Within r2SCAN meta-GGA, YScIr2Ge4 [Immm, No. 71] is found to have a states at the Fermi level of 0.31 per eV per atom. CaCrSi2O6 [C2/c, No. 15] was studied in r2SCAN+U (remark: elastically unstable), where its elastic constant (C44) equals 58.6 GPa, its elastic constant (C55) equals 44.8 GPa, its elastic constant (C66) equals -49.9 GPa, its elastic constant (C15) equals 26.8 GPa, its elastic constant (C25) equals 1.4 GPa and its elastic constant (C35) equals 38.6 GPa.